{"formula": "4H-SiC", "case": "P–Sc defect pair (PC–ScSi), 4H polytype, charge 0, on the C site with 4 Si at 1.89 Å and the Si site with 4 C at 1.88 to 1.89 Å, atom: Sc with 4 C at 2.08 to 2.38 Å, 1 P at 2.43 Å and 3 Si at 2.68 Å, part of the defect", "xc": "HSE06 ΔSCF on r2SCAN geometries", "remark": "such values missed their lab check, which had only other elements", "Sc 2p BE shift referenced to the scandium-on-silicon defect with charge -1 [eV]": 0.00}
{"formula": "baddeleyite (ZrO2)", "case": "Sc–vacancy defect pair (ScZr–VO), charge +1, on the O site with 3 Zr at 2.05 to 2.16 Å, atom: Sc with 6 O at 2.06 to 2.25 Å, part of the defect", "xc": "r2SCAN ΔSCF", "remark": "such values missed their lab check, which had only other elements", "Sc 2p BE shift referenced to the scandium-on-zirconium defect with charge -1 [eV]": 0.40, "initial-state contribution to the Sc 2p core-level shift relative to substitutional Sc on the Zr site in charge state -1 [eV]": 0.43, "final-state component of the Sc 2p CLS (vs. Sc_Zr with q = -1) [eV]": -0.03}
{"formula": "w-AlN", "case": "Ga–Sc defect pair (GaAl–ScAl), charge 0, atom: Sc with 4 N at 2.04 to 2.07 Å, part of the defect", "xc": "PBEsol ΔSCF on r2SCAN geometries", "remark": "such values missed their lab check, which had only other elements", "Sc 2p BE shift referenced to the scandium-on-aluminum defect with charge 0 [eV]": -0.03}
{"formula": "HfZrO4", "sg": "Pc", "case": "C on O's site next to Sc on Hf's site, polar orthorhombic phase, Hf and Zr in alternate (001) planes, charge -1, on the O site with 2 Hf at 2.04 to 2.13 Å and 1 Zr at 2.17 Å, atom: Sc with 6 O at 2.07 to 2.27 Å and 1 C at 2.20 Å, part of the defect", "xc": "r2SCAN ΔSCF", "remark": "such values missed their lab check, which had only other elements", "Sc 2p BE shift referenced to the scandium-on-hafnium defect with charge -1 [eV]": -1.06, "initial-state contribution to the Sc 2p core-level shift relative to substitutional Sc on the Hf site in charge state -1 [eV]": -0.71, "final-state component of the Sc 2p CLS (vs. Sc_Hf with q = -1) [eV]": -0.35}